| Crystal | Symmetry | Case | expt. | Theory | Remark | Ionization potential [eV] |
|---|---|---|---|---|---|---|
| lithium calcium silicate(100) surface | I-42m | 7.5 Å slab | - | BLYP+D3(BJ) | - | 6.7 |
| zinc-blende AlAs | F-43m | (110) surface, 16.2 Å film | AlAs (F-43m): ionisation energy 6 eV | PBE+D3(BJ) | - | 5.3 |
| Ba2Si | Fm-3m | (111) surface, 13.9 Å film | - | DFT (PBEsol) | - | 2.0 |
| TlLuPI | R3m | 2D form, 3-layer slab | - | r²SCAN+rVV10 | doubtful | 5.6 |
| Ga3P2As(010) surface | Cm | 17.5 Å slab | - | DFT (PBEsol) | - | 5.1 |
| CuPt-ordered GaInAs2(11-20) surface | - | 10.4 Å slab | - | DFT (PBE) | - | 4.9 |
| scheelite lutetium orthovanadate(001) surface | - | 5.5 Å slab | - | vdW-DF2 | - | 7.7 |
| AlInO3(10-10) surface | P6_3/mmc | 5.6 Å slab | - | DFT (PBEsol) | - | 6.1 |
| antimony(III) telluride | R-3m | 2D form, 3-layer slab | - | HSE06 hybrid DFT | - | 4.7 |
| Ge4SSeTe2 | Pm | 2D form, 1 layer thick | - | rev-vdW-DF2 | doubtful | 4.7 |
| tetragonal hafnia(100) surface | - | 8.9 Å slab | - | rSCAN | - | 5.4 |
| Al4Te2SeS | - | 2D form | - | PBE+rVV10L | doubtful | 5.0 |
| rock-salt CsCl | Fm-3m | (001) surface, 13.8 Å film | CsCl (Pm-3m): ionisation energy 7.71 eV (photoelectric threshold) | PBE+D3 | - | 5.4 |
| 2H-gallium(III) arsenide(10-10) surface | - | 13.7 Å slab | GaAs (F-43m): ionisation energy 5.56 eV | HSE06@PBE | - | 5.2 |
| hafnon (hafnium orthosilicate) | - | (110) surface, 7.0 Å slab | - | DFT (PBE) | - | 7.8 |
| gray tin (tin) | - | (001) surface, film thickness: 9.8 Å, termination: H | - | DFT (PBEsol) | - | 4.8 |
| WSSe | R3m | 2D form, 2-layer slab | - | SCAN | doubtful | 5.9 |
| zinc-blende GaSb | F-43m | (110) surface, 8.6 Å film | ionisation energy 4.76 eV (single crystal, (110) face, photoelectric threshold) | LAK | - | 4.7 |
| B2AsSb(11-20) surface | P3m1 | 3.6 Å slab | - | DFT (PBEsol) | - | 5.2 |
| CdO | Fm-3m | (001) surface, 21.5 Å film | - | r2SCAN meta-GGA | - | 5.0 |
| CaKCO3F(11-20) surface | P-6m2 | 7.7 Å slab | - | DFT (PBE) | - | 5.7 |
| AlScN2(11-20) surface | P3m1 | 10.0 Å slab | - | DFT (PBEsol) | - | 4.3 |
| 2H-silicon carbide(10-10) surface | P6_3mc | film thickness: 8.0 Å, termination: H | - | PBE+D3 | - | 5.0 |
| Ga3As2Sb(11-20) surface | P3m1 | 6.2 Å slab | - | HSEsol | - | 5.3 |
| Al2GaN3 | - | slab model of the (010) surface, roughly 14 Å in thickness, a {110} face of the cubic parent, outermost aluminum substituted with indium | - | DFT-LDA | - | 4.9 |
| gallium(III) phosphide(110) surface | - | 3.8 Å slab | ionisation energy 5.98 eV (single crystal, (110) face, 1x1 surface) | HSE06@PBE | - | 6.0 |
| Zn2CdMgO4(11-20) surface | P3m1 | 5.0 Å slab | - | PBE+D3 | - | 5.5 |
| MoW2S6 | Cm | 2D form, 1 layer thick | - | DFT (PBE) | - | 5.8 |
| MoWSe4 | C2/m | 2D form, 1 layer thick | - | r²SCAN+rVV10 | - | 5.5 |
| theta-aluminum oxide(110) surface | - | 8.6 Å slab | - | DFT (PBE) | - | 6.4 |
| BiSbI6 | P312 | 2D form, 2-layer slab | - | DFT-LDA | - | 6.4 |
| marcasite-type iron diphosphide(010) surface | - | 11.2 Å slab | - | LAK | doubtful | 5.5 |